MoFe3 (Pm-3m) by DFT-PBEsol -> volume per atom 11.3 Å³/atom
TaTiCo3Cu (R3m), +0.8% uniaxial strain along [0001] by DFT (r2SCAN) -> near-Fermi-level density of states (DOS, window half-width ≈ 0.2 eV) 1.163 states/eV per atom, energy relative to the unstrained structure 0.861 meV atom⁻¹, axial stress under uniaxial loading (tensile positive) 2.519 GPa
CsLaPbF6 (P321), P3 ordered phase, 40% dissimilar pairs by DFT (r2SCAN) -> formation energy -3.51 eV/atom
UMo4C4 (I4/m) by LDA+SOC -> near-Fermi-level density of states (DOS, window half-width ≈ 0.2 eV) 0.784 states/eV per atom